First-principles data

| Crystal | Case | Method | Remark | Result |
|---|---|---|---|---|
| V_O–N complex near the a-SiO₂/a-InGaZnO₄ interface | 3.3 Å into the amorphous InGaZnO4 from interface 1 | DFT-HSE06 | one site in one model; the passivant doesn't stay bonded at the defect; its depth differs with its charge; this method missed its lab check | 14N isotropic hyperfine interaction at the main spin-bearing atom, charge state +4 41.0 MHz |
| Si(100)-(2×1):H,OH in which every dimer carries one OH and one H and every OH sits on the same side of the row | etch step (*Si)2(*SiH)Si(OH) + HCl(g) → (*Si)2(*SiH)SiCl + H2O(g) (HCl replacing OH), 1.18 nm² cell | rev-vdW-DF2//r2SCAN+rVV10 | not checked against measurements | pre-reaction adsorption energy, negative for a bound state -0.51 eV; energy of reaction between the separated reactants and the separated products -0.21 eV; reaction energy to the adsorbed products, referenced to the separated reactants, excluding desorption -0.65 eV; product desorption energy 0.44 eV |
| gallium(III) nitride | lithium at the gallium position, charge 0, spin 1, about Cs symmetry, nucleus: Ga with 4 N at 1.91 to 1.96 Å, 3.84 Å from the atom with the most spin, mean of 2 alike | DFT-HSE06 | the isotropic part lacks core polarization | Fermi contact term for ⁶⁹Ga -5.78 MHz; Ga-69 dipolar hyperfine constant A_dip (A∥ = A_iso + 2A_dip) 0.64 MHz |
| AlBrI⁻ + Br dissociation channel of isolated AlBr₂I⁻ | - | ωB97M-V//ωB97X-D3(BJ) | not checked against measurements | fragmentation energy at 0 K 2.99 eV |